First-principles data

Compound & Symmetry & Case & Theory & Remark & Near-Fermi-level density of states (DOS, window half-width ≈ 0.4 eV) [states/eV per atom] \\
\hline
Zr2Pt3PdSi4 & P-4m2 & neutral Si interstitial, 40-atom cell & r2SCAN+SOC & - & 0.389 \\
C4NbTa4Ti3 & P3m1 & Sc at the Ti position (site 1 of 3), 16.7% Sc substitution & LAK & - & 0.564 \\
rock-salt TiN & Fm-3m & Li substituting for Ti, 1 in 16 & HSE & - & 0.315 \\
Nb4W3 & P1 & neutral Nb-site vacancy (site 2 of 4), periodic cell with 35 atoms & GGA-PBEsol & doubtful: it relaxed to a cell whose proportions differ from the given one's by over 8% & 0.818 \\